When a Ta atom (in Cl4Ta; bonded to 4 Cl, and to 4 Mo of the surface) of the adsorbed product of the step TaCl5 → TaCl4* + Cl* on pristine Mo(110) (surface coverage 0.89 nm⁻²) is calculated with r2SCAN+rVV10 (remark: the product may have lower forms), the shortest bond length Ta-Cl is 2.42 Å, the longest bond length Ta-Cl is 2.56 Å, the shortest bond length Ta-Mo (to the surface) is 2.56 Å, the longest bond length Ta-Mo (to the surface) is 3.30 Å and the height above the adsorbate-free surface's top heavy atom is 2.1 Å.